Simulation summary

Ba$_{2}$ZrTiO$_{6}$ (space group No. 123), -0.75% axial strain in the [110] direction by MACE-MPA-0 (machine-learned potential) → energy relative to the unstrained cell 0.587 meV/atom, uniaxial stress, positive in tension -1.760 GPa
rhombohedral LaAlO$_{3}$, at 2 GPa by GGA-PBEsol → enthalpy relative to the Imma structure 0.040 meV/atom
Ge$_{3}$Si (space group No. 115) by PET-OMat-S (machine-learned potential) → formation energy 0.0 eV/atom
NbHf$_{3}$O$_{8}$ (space group No. 10), +3% axial strain in the [010] direction by r²SCAN → uniaxial stress, positive in tension 9.952 GPa
ZrHfCu2 (space group Pmma), on the lattice of ZrTiCu2 by GGA-PBEsol → density of states at the Fermi level 0.847 states/eV per atom
MoSTe (space group No. 160), biaxial ε$_{∥}$ = +1.2%, (0001) plane by PBE+D3(BJ) → lattice constant a 3.364 Å, lattice constant c 18.80 Å, density 6.910 g/cm³, mean distance to the nearest neighbour 2.524 Å, shortest distance from S to its first shell of neighbours 2.426 Å, longest distance from S to its first shell of neighbours 2.426 Å
wolframite-type ScTaO$_{4}$, biaxial ε$_{∥}$ = +1.6%, (100) plane by PET-OMat-S (machine-learned potential) → volume 12 Å³/atom
klockmannite CuSe by r2SCAN+rVV10 → density of states within about 0.4 eV of the Fermi level 0.328 states/eV per atom
HfSn$_{2}$GeO$_{8}$ (space group No. 8) by rSCAN (remark: doubtful) → hole mass (harmonic mean over directions) 5.744 m_e
Sc$_{2}$ZnPb (space group No. 123), +3% axial strain in the [100] direction by GGA-PBEsol → lattice constant c 6.754 Å, density 7.301 g/cm³, mean distance to the nearest neighbour 2.954 Å, shortest distance from Zn to its first shell of neighbours 2.913 Å, longest distance from Zn to its first shell of neighbours 2.913 Å, mean transverse strain -1.432 %
ZnCdSeTe (space group No. 25) by PBE+D3(BJ) → formation energy -0.5 eV/atom
HfZrTaN$_{3}$ (space group No. 156) by DFT-LDA → volume 11 Å³/atom
MgCu$_{3}$O$_{4}$ (space group No. 99) by rev-vdW-DF2 → volume 12 Å³/atom
cuprite Cu$_{2}$O, +1.5% biaxial strain parallel to (001), zero out-of-plane strain by PET-OMat-S (machine-learned potential) → lowest optical phonon at the zone centre (negative if imaginary) 51.19 cm⁻¹
zabuyelite (Li$_{2}$CO$_{3}$) (space group No. 15) by GLLB-SC → electron effective mass 2.89 m_e
ScAlO$_{3}$ (space group No. 155), +1% axial strain in the [0001] direction by vdW-DF → calculated smallest direct gap 4.568 eV